Computed values

r²SCAN+rVV10 run on Sr3In2P4 (space group Pnnm) finished: valence-band separation E_v1 − E_v2 = 0.01 eV
r²SCAN+rVV10 run on PdSiS3 (space group C2/m) finished: valence-band separation E_v1 − E_v2 = 0.14 eV
r²SCAN+rVV10 run on (NO)(IF5)(NO3) (space group P-1) finished: valence-band separation E_v1 − E_v2 = 0.00 eV
r²SCAN run on Na2BeF4 (space group P21/c) finished: valence-band separation E_v1 − E_v2 = 0.00 eV
r²SCAN run on TlCd2F5 (space group Cmcm) finished: valence-band separation E_v1 − E_v2 = 0.00 eV
r²SCAN run on Ba4OF6 (space group P63mc) finished: valence-band separation E_v1 − E_v2 = 0.00 eV
r²SCAN run on K4BaV6O18 (space group R3c) finished: valence-band separation E_v1 − E_v2 = 0.00 eV
r²SCAN run on LiAg5Cl6 (space group C2/m) finished: valence-band separation E_v1 − E_v2 = 0.03 eV